## MnNi2Be2 [P4/mmm]
r²SCAN results
remark: the magnetic order is undecided
net moment: 0.00 μB per atom

## LiCaRhCl6 [P-31c]
r²SCAN results
net moment: 0.00 μB per atom

## MgS2 [Pnnm]
HSEsol results
net moment: 0.00 μB per atom

## CsNbBr3 [P63/mmc]
r²SCAN results
net moment: 0.00 μB per atom

## Li2MnScO4 [P-1]
r²SCAN results
net moment: 0.00 μB per atom

## Cs5K5Te2Se3 [R3m]
GGA-PBE results
net moment: 0.00 μB per atom

## MgMn3Ni3Ir [R-3m]
r²SCAN results
net moment: 1.75 μB per atom

## cubic perovskite lead metagermanate
LDA results
net moment: 0.00 μB per atom

## RbMnI3 [I4/mcm]
r²SCAN results
net moment: 0.00 μB per atom

## AlSeBr [Pnnm]
HSE06+D3 results
net moment: 0.00 μB per atom

## Ag2CdO4 [P-1]
r²SCAN results
net moment: 0.00 μB per atom

## Ta3Fe2Si3 [Cmcm]
GGA-PBE results
net moment: 0.00 μB per atom